{"formula": "2-atom W cluster adsorbed on Cl-passivated Si(100)-2×1, one Cl bonded to every dimer atom", "case": "lowest energy found, reactions with the surface allowed", "xc": "rev-vdW-DF2", "remark": "the same calculation in r2SCAN+rVV10 missed its lab check; an atom lies within the surface; includes the cost of raising sunken adatoms to the surface; it reacts with the surface, and a lower structure may well be missing", "binding energy per atom relative to isolated adatoms (positive = bound) [eV]": 0.94}
{"formula": "a 4-atom Sb cluster on bare θ-TaN(0001), ending in Ta", "case": "lowest form found, unreacted with the surface", "xc": "r2SCAN+rVV10", "remark": "this method missed its lab check; a much lower form may have been missed; a larger cell may hold a lower, longer shape; the program warned about an electronic state; the slab's magnetism may be an artefact; the heaped form may be barely stable, or a saddle", "binding energy per atom relative to isolated adatoms (positive = bound) [eV]": -0.10, "energy required to detach a single atom from the cluster onto the bare surface as an isolated adatom [eV]": -0.11, "E_bind per atom, free-atom reference (positive = stable) [eV]": 5.00}
{"formula": "a 3-atom Mn cluster on α-cristobalite SiO2(101) with 4.9 F per nm²", "case": "lowest form found, unreacted with the surface", "xc": "r2SCAN+rVV10", "remark": "this method missed its lab check", "binding energy per atom relative to isolated adatoms (positive = bound) [eV]": 0.86, "E_bind per atom, free-atom reference (positive = stable) [eV]": 1.01}